formula	space group	case	theory	remark	result
K2TlCl3	Immm	(001) surface, 13.3 Å film	HISS	-	electron affinity 0.98 eV
monoclinic Y2Cu3AlGa intermetallic	Cm, No. 8	-	DFT (LDA)	-	calculated band gap 0.00 eV
pyrochlore calcium pyroniobate	-	Cu_{Ca}, 1 out of 8	DFT-PBEsol	-	substitution energy 6.46 eV
tetragonal lanthanum yttrium bismuth antimonide (La4Y4BiSb3)	I4mm, No. 107	-	r2SCAN+D3(BJ)+SOC	-	volume 31.2 Å³ per atom
FeB	Cmcm	(100) surface, 8.5 Å film	DFT-PBEsol	-	net moment 0.69 μB per atom
rhombohedral IrO3 (iridium trioxide)	R-3c, No. 167	neutral V_{Ir}, 32-atom simulation cell	DFT (LDA)	-	density of states within about 0.4 eV of the Fermi level 0.483 states/eV per atom
211 MAX phase Nb2AlC	-	-	DFT-PBEsol	-	density of states within about 0.4 eV of the Fermi level 0.368 states/eV per atom
Mg5Bi	P-62m	(10-10) surface, 19.2 Å film	AM05	-	work function 2.89 eV
tetragonal Ti2TaIr intermetallic	P4/mmm, No. 123	-	DFT-PBEsol	-	density of states within about 0.2 eV of the Fermi level 0.899 states/eV per atom; mean Fermi velocity 3.665 10⁵ m/s; shear modulus (Hill average) 59.09 GPa; Young's modulus (Hill average) 161.0 GPa; elastic constant C11 243.8 GPa; elastic constant C12 219.1 GPa
MgAu2Ga	P63/mmc	(10-10) surface, 7.6 Å film	MGGAC	doubtful	density of states within about 0.2 eV of the Fermi level 0.332 states/eV per atom
Ti2Zn3Al3	Pmmm	-	DFT-r2SCAN	doubtful: the average over energy may be far from the value at the Fermi level itself, and can even change the other way	density of states within about 0.4 eV of the Fermi level 0.336 states/eV per atom
β-HCoO2	-	(11-20) slab, 11.4-Å-thick slab	DFT-r2SCAN	-	distance between the film's outermost nuclei 10.04 Å; shortest distance between two atoms 1.176 Å